Computed values

Crystal  System  Functional  Remark  Activation barrier (from the adsorbed state) [eV]  Transition-state energy (relative to the separated reactants) [eV]  Reverse barrier (from the adsorbed products) [eV]
α-quartz SiO$_2$(10$\bar{1}$0) with 7.6 vicinal silanols per 100 Å²  etch step (*O)SiF3 + H2O(g) → *OH + SiF3(OH)(g) (H2O breaking the last Si-O back bond; once the site has reacted with 2 HF), supercell cross-section 1.31 nm²  rev-vdW-DF2//r²SCAN+rVV10  r2SCAN+rVV10 missed its lab check on barriers  1.20  0.51  1.19